First-principles data

compound & space group & system & theory & remark & result \\
\hline
gas-phase dissociative electron attachment e⁻ + SiF(OMe)3 → SiF(OMe)2 + OCH3⁻ & - & - & PBE0-D3(BJ)//ωB97X-D3(BJ) & not checked against measurements & thermochemical threshold energy at 0 K 3.65 eV \\
an extra Cl atom in amorphous Ta4N5 & - & in one cell, at the most stable site, with nearby atoms Ta 2.38, Ta 2.45, Ta 2.48, N 2.68 Å away, without zero-point energy & r2SCAN & not checked against measurements; a most stable site has a host atom moved to another place, and a lower one may have been missed; a learned potential made the glass & solution energy at the most stable site (per atom, from Cl2 gas) -0.95 eV \\
alpha-quartz SiO2 & - & P–O complex (P_Si–O_i), charge 0, spin 1/2, about C2 symmetry, nucleus: Si with 4 O at 1.61 to 1.62 Å, 3.26 Å from the atom with the most spin, mean of 2 alike & r²SCAN on HSE06 geometries & - & net spin on the atom (in its Voronoi cell) 0.000 electrons \\
the gas-phase ligand exchange NiCl2 + Al(CH3)3 → Ni(CH3)Cl + Al(CH3)2Cl & - & - & ωB97X-D3(BJ) & - & Ni-Cl distance (reacting bond in the first reactant) 2.07 Å; Ni-Cl Mayer bond order (reacting bond in the first reactant) 1.15; Hirshfeld charge on the Ni in the first reactant 0.41 e; Al-C distance (reacting bond in the second reactant) 1.96 Å; Al-C Mayer bond order (reacting bond in the second reactant) 1.05; Hirshfeld charge on the Al in the second reactant 0.59 e \\
the aqueous cleavage of the Si-Si bond of Si(NH2)3-SiH3 (a cluster model of silicon-rich nitride) by HF & - & 3 further explicit waters, etchant at 1 mol/L, associative path & LC-ωPBE-D3(BJ)/SMD//B3LYP-D4 & this method missed its lab check & Gibbs energy of the reactant complex relative to the separated reactants (25 °C) -0.7 kJ/mol; Gibbs energy of the first transition state relative to the separated reactants (Si-O forms, 25 °C) 18.8 kJ/mol; Gibbs energy of the first intermediate relative to the separated reactants (adduct, 25 °C) -5.5 kJ/mol; Gibbs energy of the second transition state relative to the separated reactants (2 H transfers, 25 °C) 7.1 kJ/mol; Gibbs energy of the second intermediate relative to the separated reactants (adduct, 25 °C) -11.6 kJ/mol; Gibbs energy of the third transition state relative to the separated reactants (2 H transfers, 25 °C) -3.2 kJ/mol \\
polar Pca2₁ phase of HfO2 with 3.12 cat.% La and 3.12 cat.% Nb & - & zero external stress, one Hf30LaNbO64 SQS supercell, one domain, index 1 for the long axis and 3 for the polar axis, pointing along P relative to fluorite & HSE06 & not checked against measurements & piezoelectric constant e33 -1.41 C/m²; piezoelectric constant e31 -2.23 C/m²; piezoelectric constant e32 -1.49 C/m²; piezoelectric constant e15 -0.35 C/m²; piezoelectric constant e24 0.58 C/m² \\
the gas-phase dissociative electron attachment e⁻ + SiMe3(nPr) → SiMe2(nPr)⁻ + CH3 & - & - & PBE0-D3(BJ)//ωB97X-D3(BJ) & not checked against measurements & thermochemical threshold energy at 0 K 3.00 eV \\
bare Si(100), with buckled dimers (p(2×2)) & - & reaction SiCl4 → SiCl3* + Cl* (dissociative adsorption), 1.18 nm² cell & r²SCAN+rVV10 & - & Si-Si distance at the transition state (a bond that the reaction forms) 2.41 Å; Cl-Si distance at the transition state (a bond that the reaction forms) 3.07 Å; Si-Cl distance at the transition state (a bond that the reaction breaks) 2.17 Å \\
elementary step CH3CH2C(O)CHCHCCH* + O* → CH3CHC(O)CHCHCCH* + OH* on Mo(110) & - & - & rev-vdW-DF2 & not checked against measurements & reaction energy (each species adsorbed separately) 0.75 eV \\
O-transfer step from adsorbed CCCHCHCHO to the Cu(111) surface, CCCHCHCHO* → CHCHCHCC* + O* & - & - & RPBE//rev-vdW-DF2 & - & activation barrier from the adsorbed reactant 1.92 eV \\
clean m-ZrO2(-111) surface with an adsorbed Ru_6 cluster & - & non-reacted adsorption configuration & HSE06+D3(BJ)//r²SCAN+rVV10 & the same calculation in r2SCAN+rVV10 missed its lab check; the program warned about an electronic state; the flat form isn't level & energy of the heaped or upright form less the flat-lying form -0.90 eV \\
gaseous Mg(NEt2)(OH) & - & name: (diethylamido)(hydroxo)magnesium & ωB97X-D3(BJ) & - & Mg-N distance 1.899 Å; Mg-O distance 1.767 Å; N-Mg-O angle 180 degrees \\
4H-SiC & P63mc, no. 186 & C–Sc complex (CSi–ScSi), 4H polytype, charge 0, Cs symmetry, local vibrational mode: the highest of 4, mainly a stretch of C-C & RPBE at r²SCAN's lattice & - & harmonic wavenumber 1239 cm-1 \\
clean Ru(0001) & - & C atom (in C12H10Mo; bonded to H, 2 C and Mo, and to Ru of the surface) of reacted Mo(C6H6)2 (split into C12H10Mo (on Ru) and 2 × H (on Ru)), 0.99 nm⁻² coverage & RPBE ΔSCF on r²SCAN+rVV10 geometries & its lab check passed, but had no case like this; other products may be lower & core-level C 1s binding energy (from the Fermi level, calibrated to one measured line) 284.15 eV \\
Cu dissolved interstitially in a-SiCN:H with 39% H & - & averaged over cells with only the lowest-energy site of each counted & PBEsol on r²SCAN geometries & not checked against measurements; the glass is a bond-switching model & transition level above valence band (+1/-1) 1.77 eV \\
low-density non-crystalline InGaZnO4 (mass density 4.75 g/cm³) & - & Ga atom (bonded to 4 O; 2.64 Å from the defect) at interstitial H (charge +1; as a hydroxyl; nearest metals Zn at 2.4 Å, Ga at 2.5 Å, Ga at 2.6 Å, In at 2.8 Å and In at 3.0 Å) & HSE06 on r²SCAN geometries & such values missed their lab check; a learned potential made the glass; includes a lasting rearrangement of the glass & quadrupole coupling C_Q of ⁷¹Ga -17.4 MHz \\
Ge & P63/mmc, no. 194 & Sn_Ge at the (0001) I3 (T2) stacking fault, q = 0 & r²SCAN (VASP) & - & relaxation volume (far from the fault) 10.8 Å³ \\
Ta & Im-3m, no. 229 & Co diffusing interstitially & r2SCAN & - & Bader charge of Co (at the transition state) -1.33 e; magnetic moment of Co (at the transition state) 0.0 μB; relaxation volume (at the transition state) 16.3 Å³; shortest Co-Ta distance (at the transition state) 2.19 Å \\
indium aluminum nitride (InAl7N8) & Cm, no. 8 & Al-site Ru (RuAl), chemically ordered alloy, 4b position with a first shell of 4 N at a mean radius of 1.90 Å, each μ fixed at its elemental-phase value & r²SCAN with HSE06 band edges & not checked against measurements & formation energy with Fermi level in mid gap 6.16 eV; most stable charge with Fermi level in mid gap 1 e \\
Cr(NH3)6³⁺ (aq) & - & six-coordinate octahedral, total spin 3/2 & B3LYP-D4/C-PCM with 12 explicit outer waters & - & mean bond length from Cr to ammonia 2.087 Å; number of hydrogen bonds donated to the outer waters 12; number of hydrogen bonds accepted from the outer waters 0.00 \\
Zr single atom on a free-standing 1H-MoS2 monolayer with a single O-for-S substitution in the top S layer & - & activated state for permeation through the membrane & r²SCAN+rVV10 & - & height above the sheet's mid-plane -0.82 Å; Bader charge of Zr 1.82 e; Hirshfeld moment of Zr 0.00 μB; net spin moment 0 μB; shortest Zr-O distance 2.03 Å; shortest Zr-S distance 2.36 Å \\
O vacancy near the amorphous Al2O3/amorphous InGa3Zn2O8 interface & - & a-Al2O3 side, 1.2 Å from interface 2, site with 3 Al nearest neighbors & HSE06 & one site in one model; one charge is only metastable; a nearby site is lower; a lower state of another sort isn't counted; not converged with the cell's size; a lower structure may be missing; this method missed its lab check & transition level above valence band of amorphous InGa3Zn2O8 (+2/0) 4.20 eV; transition level below conduction band of amorphous InGa3Zn2O8 (+2/0) -1.34 eV; transition level above valence band of amorphous Al2O3 (+2/0) 3.85 eV; transition level below conduction band of amorphous Al2O3 (+2/0) 1.59 eV \\
SiFN(CH3)2_ads → SiN(CH3)2_ads + F_ads step on the Ru/Si-terminated surface of CsCl-type RuSi(110) & - & - & harmonic transition-state theory on RPBE//rev-vdW-DF2 & - & log10 of the forward rate constant in s⁻¹ (200 °C) 7.7; log10 of the forward rate constant in s⁻¹ (300 °C) 8.9; log10 of the forward rate constant in s⁻¹ (400 °C) 9.7; log10 of the backward rate constant in s⁻¹ (300 °C, per site at unit coverages) 10.5 \\
gas-phase oxidative addition of H2 to PtCl2(CO) to form PtH2Cl2(CO) & - & - & CCSD(T)//ωB97X-D3(BJ) & the same calculation in ωB97M-V missed its lab check on transition metals' reaction enthalpies; a species has a lower, rearranged form & reaction enthalpy at 298 K -18.1 kJ/mol \\